We ran r2SCAN+rVV10 on one H2O molecule in Si27C18O45H54 model of porous organosilicate glass (SiCOH) with two methyls for every three silicon atoms (at one cell's lowest site, centred 2.77 Å from the nearest atom of the undisturbed glass, closest contact H to O 2.15 Å, at rest) (remark: the glass is a bond-switching model) and found that its net charge of the molecule from Bader analysis is -0.02 e, its longest intramolecular bond length is 0.969 Å, its max. glass-atom displacement is 0.24 Å and its strain energy stored in the glass is 0.03 eV.
We ran r2SCAN+rVV10 on one CO2 molecule in low-density amorphous form of SiO2 (at one cell's lowest site, centred 2.93 Å from the nearest atom of the undisturbed glass, closest contact C to O 2.94 Å, at rest) (remark: the glass is a bond-switching model) and found that its net charge of the molecule from Bader analysis is -0.01 e, its longest intramolecular bond length is 1.171 Å, its max. glass-atom displacement is 0.10 Å and its strain energy stored in the glass is 0.01 eV.